AuRaSeF (space group P4/nmm), (110) in-plane biaxial strain of -0.5% / r2SCAN / strain energy per atom: 0.175 meV atom⁻¹ / average in-plane stress (σ_xx + σ_yy)/2 (tensile > 0): -0.247 GPa
ordered Cd0.8Hg0.2S0.6Te0.4 (space group R3m), +2.25% [11-20]/[1-100] shear strain / r2SCAN / strain energy per atom: 0.746 meV atom⁻¹ / shearing stress (τ): 0.386 GPa
Al2NP (space group Cm), uniaxial [100] strain of -1% / PBEsol / strain energy per atom: 0.954 meV atom⁻¹ / stress along the uniaxial loading direction (positive for tension): -2.058 GPa
ordered Sn0.25Si0.75 (space group Cm), under biaxial strain of +3% in the (001) plane, other dimensions fixed / GFN1-xTB (tight binding) / strain energy per atom: 22.30 meV atom⁻¹ / average in-plane stress (σ_xx + σ_yy)/2 (tensile > 0): 4.574 GPa